When Zn2Si2PAs3 in C2 is calculated with r²SCAN, the unit-cell parameter a is 12.11 Å, the cell length b is 5.557 Å, the cell length c is 5.537 Å, the density is 4.421 g cm⁻³, the mean nearest-neighbour distance is 2.328 Å and the ∠(a, c) of the conventional cell is 116.9 degrees.
We ran B1WC on InGa2Sb3 in Imm2 and found that its calculated E_gap is 0.45 eV.
We ran HSE06 on PdInNiSn2 in P3m1 and found that its V/N is 19.4 A^3/atom.
We ran r²SCAN on Hf2MnIr in Fm-3m and found that its N(E) within ~0.2 eV of EF is 0.159 states/eV per atom.
When NaMgSbO4 in I-4 (under 20 GPa pressure) is calculated with M08-HX, the calculated E_gap is 6.87 eV.
We ran WC on SnGe2C in Pmm2 and found that its N(E) within ~0.4 eV of EF is 0.293 states/eV per atom.
When Nb3W2Mo in P2/m is calculated with HISS, the V/N is 16.6 A^3/atom.
When Sc6B2InSn in Fm-3m is calculated with rSCAN, the N(E) within ~0.4 eV of EF is 0.556 states/eV per atom.